Calculated properties

| Formula | Symmetry | System | Functional | Remark | Result |
|---|---|---|---|---|---|
| hexagonal BN | - | Mg(B)–N(B), at the measured lattice, charge +2, spin 1/2, about C1 symmetry, nucleus: N with 2 B at 1.39 to 1.42 Å and 1 Mg at 1.94 Å, 2.66 Å from the atom with the most spin | r²SCAN on HSE06 geometries | in a test radical the isotropic part was over 25% off the all-electron value | isotropic ¹⁴N hyperfine coupling a 35.6 MHz; axial ¹⁴N hyperfine coupling b (A∥ = a + 2b) 9.79 MHz |
| CH₃C(O)₂CHC(CH)O* + O* → CH₃C(O)₂CHC(C)O* + OH* step on the (100) surface of Rh | - | - | harmonic transition-state theory on RPBE//rev-vdW-DF2 | - | log10 of the forward rate constant in s⁻¹ (200 °C, per site at unit coverages) 2.3; log10 of the forward rate constant in s⁻¹ (300 °C, per site at unit coverages) 4.1; log10 of the forward rate constant in s⁻¹ (400 °C, per site at unit coverages) 5.4; log10 of the backward rate constant in s⁻¹ (300 °C, per site at unit coverages) 1.2 |
| amorphous Si₃N₄ (F: 4.3 nm⁻², NH: 4.3 nm⁻²) | - | intact adsorbed AlMe2Cl, coverage 0.86 per nm² | r²SCAN on r²SCAN+rVV10 geometries | one small patch, and a learned potential made the glass; the surface is metastable, as it has a lower form | shift of the vacuum level by the adsorbate (relative to the adsorbate-free surface) 0.95 eV |
| Si(100)-(2×1)-H phase with all dimers doubly occupied as H–Si–Si–H | - | band of the antisymmetric Mo-O stretch of O bonded to Mo (one mode per cell) at the reacting site after the step Si-H* + MoO2Cl2 → Si-MoO2Cl* + HCl, 1.2 nm² cell | PBEsol | not checked against measurements; another conformer than in r2SCAN+rVV10; the product may have lower forms; rough, from few k-points | infrared intensity (per cell, summed over both in-plane directions) 240 km/mol |
| (V_O + F) near the interface of GaN(0001) with overlying Al₂O₃ | - | 1.1 Å into the amorphous Al2O3 from interface 1, the Ga face, (0001), of GaN against Al2O3 | TASK | one site in one model; a metastable level in HSE06; its depth differs with its charge; the same calculation in HSE06 missed its lab check | transition level above valence band of GaN (0/-1) 2.53 eV |
| theta-TaN | P-6m2 | Ni migration by the vacancy mechanism, path: the lowest for long-range travel within one plane, on Ta's site, paired with a vacancy of Ta | PBEsol | a rival form or path lies close; not checked against measurements | migration volume (positive if pressure raises the barrier) 1.3 Å³; slope of the migration barrier with tensile biaxial strain in the (001) plane -192 meV/%; slope of the migration barrier with tensile strain under uniaxial stress along [100] (minimum over orientations) -115 meV/%; slope of the migration barrier with tensile strain under uniaxial stress along [100] (maximum over orientations) 26 meV/% |
| hydroxylated m-ZrO₂(-111) at a bridging OH coverage of 4.5 nm⁻² | - | C atom (bonded to H, 2 C and Ru; one of 7 alike) of intact adsorbed Ru(EtCp)2, coverage 0.75 per nm² | PBEsol ΔSCF on r²SCAN+rVV10 geometries | not checked against measurements | core-level C 1s binding-energy shift (relative to C bonded to H, 2 C and Ru in gaseous Ru(EtCp)2, a mean over 7 such atoms) -0.52 eV |
| gaseous SbCl3(thf) | - | name: trichloro(tetrahydrofuran)antimony | B2GP-PLYP-D3(BJ)//ωB97X-D3(BJ) | not checked against measurements | vertical ionization energy 9.79 eV; adiabatic ionization energy 9.01 eV; vertical electron affinity 0.08 eV; adiabatic electron affinity (the anion is in loosely held pieces) 1.64 eV; anion vertical detachment energy (the anion is in loosely held pieces) 3.66 eV |
| Ga1 In1 O4 Zn1 | No. 10 | Zn(Ga)–V(Ga), with its cations ordered, net spin 1 μB at charge -1 and 0 μB at charge -2 | r2SCAN | one charge is never the lowest (negative U); the spin is unsure; the pair isn't bound at some charges; one vibration describes it poorly; such values missed their lab check | effective phonon energy (charge -1, along the -1/-2 configuration coordinate) 17 meV; Huang Rhys factor (charge -2, from the geometry of charge -1) 66; effective phonon energy (charge -2, along the -1/-2 configuration coordinate) 19 meV |
| Hf1 O2 | No. 29 | F(O)–Zr(Hf), charge 0, spin 1/2, on the O site with 3 Hf at a mean 2.10 Å, about C1 symmetry, nucleus: Hf with 7 O at 2.05 to 2.20 Å, 3.35 Å from the atom with the most spin | r²SCAN on HSE06 geometries | the electron may be partly the host's own | net spin on the atom (in its Voronoi cell) 0.041 electrons |
| subsurface interstitial P beneath the ferromagnetic Ni(100) surface | - | 1.8 P atoms/nm², most stable site 2.15 to 4.3 Å deep | BEEF-vdW on rescaled rev-vdW-DF2 geometries | the same calculation in rev-vdW-DF2 missed its lab check on pure metals | absorption energy (P taken from gaseous PH3 minus 3/2 H2, negative if exothermic) 1.00 eV; energy relative to P on the surface 3.19 eV |
| F2 Sr1 (211) surface | No. 225 | fluorite-type structure, 15.4 Å slab, relaxed in the 1×1 cell, cut between atomic planes 1.18 Å apart, with Sr and F outermost on both sides, for the Sr atom 2.24 Å below the outermost atom | r2SCAN | the clean faces are a reconstruction, which may need heat to form | outward displacement from the bulk site -0.03 Å; lateral displacement from the bulk site 0.06 Å; Bader charge 1.72 e; shortest Sr-F distance 2.428 Å |
| bare tetragonal SrTiO3(001), SrO-ended | - | ordered monolayer of the sulfonic acid C18H38O3S (R-SO3H → RSO3* + H*, R = octadecyl, H* on a surface anion), 4.95 molecules per nm², 3 per cell | r²SCAN+rVV10 on rev-vdW-DF2 geometries | not checked against measurements | reaction energy per molecule (from the uncoated surface and the gas, negative if favourable) -4.21 eV |
| WO₂Cl₂ + CH₃CH₂OH → WO₂(CH₃CH₂O)Cl + HCl protolysis transition state in the gas phase | - | singlet path | ωB97X-D3(BJ) | - | magnitude of the imaginary frequency 652 cm-1; total Hirshfeld charge on the first reactant's atoms -0.13 e |
| Mg1 O1 | No. 225 | B(Mg)–B(Mg), charge -1, C2v symmetry | RPBE at r²SCAN's lattice | - | bond length B-O (the 2nd shortest at the defect) 1.454 Å; bond length B-O (the shortest at the defect) 1.453 Å |
| amorphous phase of In-Ga-Zn-O with 2:1:3 cation stoichiometry | - | O atom (of a hydroxyl; neighbours In at 2.16 Å (which has 6 O), In at 2.20 Å (6 O), In at 2.36 Å (6 O); H at 0.975 Å; 0.98 Å from the defect) at interstitial H (charge +1; as a hydroxyl; nearest metals In at 2.5 Å, Zn at 2.6 Å, In at 2.6 Å, Zn at 2.7 Å and Zn at 2.8 Å), 1 eV broadening, energy scale calibrated to ZnO's measured peak | r²SCAN with half a core hole | not checked against measurements; a learned potential made the glass | peak cross-section of the O K-edge absorption (1st of 3 peaks) 0.90 Mb; peak cross-section of the O K-edge absorption (2nd of 3 peaks) 0.97 Mb; peak cross-section of the O K-edge absorption (3rd of 3 peaks) 1.11 Mb |